{"compound": "tetragonal Bi₅SiS₄", "space_group": "I4/m", "method": "PBEsol", "min. optical phonon freq. at Γ (imag. as negative) [cm⁻¹]": -36.96}
{"compound": "monoclinic La₂YAg₃O₆", "space_group": "C2/m", "method": "SevenNet-l3i5 (machine-learned potential)", "min. optical phonon freq. at Γ (imag. as negative) [cm⁻¹]": 51.68}
{"compound": "BaV2SnO6", "space_group": "P4/mmm", "method": "SevenNet-0 (machine-learned potential)", "min. optical phonon freq. at Γ (imag. as negative) [cm⁻¹]": -125.7}
{"compound": "orthorhombic Au₄Hg₃", "space_group": "Immm", "method": "PBEsol", "min. optical phonon freq. at Γ (imag. as negative) [cm⁻¹]": 22.05}
{"compound": "NaSr2Ca2B3N6", "space_group": "Fmmm", "method": "PBEsol", "min. optical phonon freq. at Γ (imag. as negative) [cm⁻¹]": 79.47, "average electronic part of the relative permittivity": 4.301, "polarization-averaged long-wavelength refractive index": 2.074}
{"compound": "tetragonal WCo₃Si₅", "space_group": "I4̄m2", "method": "PBEsol", "min. optical phonon freq. at Γ (imag. as negative) [cm⁻¹]": 131.5}
{"compound": "carbon dioxide-III", "space_group": "Cmce", "system": "+0.75% biaxial strain parallel to (010)", "method": "r²SCAN+D3(BJ)", "min. optical phonon freq. at Γ (imag. as negative) [cm⁻¹]": 57.39}
{"compound": "tetragonal CoPtNi₂", "space_group": "P4/mmm", "method": "PBEsol", "min. optical phonon freq. at Γ (imag. as negative) [cm⁻¹]": 146.0}
{"compound": "HfMnPd6", "space_group": "P4/mmm", "method": "LDA", "min. optical phonon freq. at Γ (imag. as negative) [cm⁻¹]": 109.3}
{"compound": "rhombohedral distrontium nitride", "space_group": "R3̄m", "method": "rev-vdW-DF2", "min. optical phonon freq. at Γ (imag. as negative) [cm⁻¹]": 95.63}
{"compound": "MoInO4", "space_group": "P-3m1", "method": "PET-OMat-S (machine-learned potential)", "min. optical phonon freq. at Γ (imag. as negative) [cm⁻¹]": 25.08}
{"compound": "Sc4IrCu3", "space_group": "P4/mmm", "method": "HSE06", "min. optical phonon freq. at Γ (imag. as negative) [cm⁻¹]": 69.92}
{"compound": "cubic ZnLi₇", "space_group": "Fm3̄m", "method": "SevenNet-0 (machine-learned potential)", "min. optical phonon freq. at Γ (imag. as negative) [cm⁻¹]": 92.53}
{"compound": "Sb3Al5N7P", "space_group": "P3m1", "method": "PET-OMAD-S (machine-learned potential)", "min. optical phonon freq. at Γ (imag. as negative) [cm⁻¹]": -45.40}
{"compound": "monoclinic Pd₄AuIn", "space_group": "C2/m", "method": "PBEsol", "min. optical phonon freq. at Γ (imag. as negative) [cm⁻¹]": 98.89}
{"compound": "tetragonal TiNbSb", "space_group": "I4/mmm", "method": "PBEsol", "min. optical phonon freq. at Γ (imag. as negative) [cm⁻¹]": 93.60}
{"compound": "HgIn2S4", "space_group": "I-4", "method": "SevenNet-0+D3(BJ) (machine-learned potential)", "min. optical phonon freq. at Γ (imag. as negative) [cm⁻¹]": 48.36}
{"compound": "orthorhombic C₅H₇I₂N₅", "space_group": "Pnma", "method": "SevenNet-0+D3(BJ) (machine-learned potential)", "remark": "doubtful: it relaxed to a cell whose proportions differ from the given one's by over 8%", "min. optical phonon freq. at Γ (imag. as negative) [cm⁻¹]": -46.38}
{"compound": "rhombohedral MgSc₂SiS₆", "space_group": "R3̄", "method": "PBEsol", "min. optical phonon freq. at Γ (imag. as negative) [cm⁻¹]": 116.5}
{"compound": "Sc3Cu2Cd", "space_group": "P4/mmm", "method": "HSE06", "min. optical phonon freq. at Γ (imag. as negative) [cm⁻¹]": 88.60}
{"compound": "monoclinic AgBi₃O₆", "space_group": "P2/m", "method": "MACE-MPA-0 (machine-learned potential)", "min. optical phonon freq. at Γ (imag. as negative) [cm⁻¹]": 50.20}
{"compound": "Tl2HgSnS4", "space_group": "C2", "method": "MACE-MPA-0 (machine-learned potential)", "min. optical phonon freq. at Γ (imag. as negative) [cm⁻¹]": 13.05}
{"compound": "rhombohedral Hg₃Cd₂S₅", "space_group": "R3̄m", "method": "PET-OMat-S (machine-learned potential)", "min. optical phonon freq. at Γ (imag. as negative) [cm⁻¹]": -118.5}
{"compound": "TaZrSe2", "space_group": "P63/mmc", "method": "SevenNet-l3i5 (machine-learned potential)", "min. optical phonon freq. at Γ (imag. as negative) [cm⁻¹]": 14.01}
{"compound": "tetragonal MoAl₈", "space_group": "I4/mmm", "method": "HSE06", "min. optical phonon freq. at Γ (imag. as negative) [cm⁻¹]": 97.95}
{"compound": "hexagonal Re₂GaC", "space_group": "P6₃/mmc", "method": "PET-OMAD-S (machine-learned potential)", "min. optical phonon freq. at Γ (imag. as negative) [cm⁻¹]": 20.41}
{"compound": "Ba2P2O5", "space_group": "P4/mmm", "method": "PET-OMat-S (machine-learned potential)", "min. optical phonon freq. at Γ (imag. as negative) [cm⁻¹]": -675.0}
{"compound": "BaMoPO6", "space_group": "P-31c", "method": "PET-OMat-S (machine-learned potential)", "min. optical phonon freq. at Γ (imag. as negative) [cm⁻¹]": 67.38}
{"compound": "orthorhombic Mg₃TaS₄", "space_group": "Cmmm", "method": "MACE-MPA-0 (machine-learned potential)", "min. optical phonon freq. at Γ (imag. as negative) [cm⁻¹]": 54.43}
{"compound": "trigonal Sn₃SeTe₂", "space_group": "P3̄m1", "system": "-0.5% [0001] uniaxial strain", "method": "AM05", "min. optical phonon freq. at Γ (imag. as negative) [cm⁻¹]": 21.03}
{"compound": "Pd6Ni", "space_group": "C2/m", "method": "EAM (force field)", "min. optical phonon freq. at Γ (imag. as negative) [cm⁻¹]": 92.95}
{"compound": "orthorhombic Ga₄SeS₃", "space_group": "Cmmm", "method": "PET-OMAD-S (machine-learned potential)", "min. optical phonon freq. at Γ (imag. as negative) [cm⁻¹]": 59.52}